DFT results

monoclinic Ir1 P1 Sb1 (space group P2₁/c, no. 14), Sb vacancy (VSb) by r2SCAN with HSE06 band edges -> emission linewidth at room temperature for hole capture by the -1 charge state 0.20 eV
Ba2TeSe2 (space group I4/mmm), Cl on Se's site by r2SCAN+rVV10 with HSE06 band edges -> zero-phonon line for hole capture in charge state 0 1.16 eV, reorganisation energy λ for hole capture by a centre of charge 0 0.93 eV, average vibrational quantum for hole capture by a center of charge 0 16 meV, lower bound to the Huang-Rhys S factor for hole capture at a centre in charge state 0 58.3, ΔEb (classical, nonradiative hole capture, q = 0) 0.01 eV